DFT results

tetragonal PbTiO3 (P4mm), +2.4% uniaxial strain along [100] by GW (G0W0@PBE) → calculated smallest valence-to-conduction band gap at the same k-point 4.396 eV
SbNbC2 (P63mc), at 1 GPa by HSE06@PBE → calculated smallest valence-to-conduction band gap at the same k-point 1.659 eV
Cd3ZnSn2O8 (Pm, No. 6) by PBE0@PBE → calculated smallest valence-to-conduction band gap at the same k-point 2.844 eV
CsRbSr2Cl6 (Amm2, No. 38) by HSE06@PBE → calculated smallest valence-to-conduction band gap at the same k-point 6.621 eV